Simulation summary

Bi2Sb2S3Se3, neutral Se vacancy (next to 3 Bi and 2 Sb) in a sheet, 30-atom cell by HISS → ionization energy 5.54 eV
SrGaSiH (P3m1), (11-20) surface, 8.3 Å film by TASK → ionization energy 3.88 eV